DFT results

According to ωB97M-V//ωB97X-D3(BJ), the gas-phase reaction of a free electron with CH3CF=CH2 to produce the negative ion CH2CFCH2⁻ and one H atom (parent molecule: 2-fluoropropene) (remark: not checked against measurements) has a thermodynamic energy threshold E_thr at 0 K of 2.89 eV.